Pb3O2Br2 [C2/m] by HSE06 (remark: doubtful: it includes the strain energy of another functional's geometry) -> formation energy -0.97 eV atom⁻¹; vs experimental value: Pb3O2Br2 (Pnma): formation enthalpy = -738.06 kJ/mol
Ca2Ti2O5 [P4/mmm] by r2SCAN -> calculated Eg 0.00 eV
CdHgSSe [I-4m2] by PET-OMat-S (machine-learned potential) -> S-wave velocity of the polycrystalline material 1.588 km/s, θD from the mean sound velocity 174.2 K
LiAl2B6 [P6/mmm] by HSE06 (remark: without LO-TO splitting) -> maximum zone-center phonon frequency (no LO-TO splitting) 943 cm-1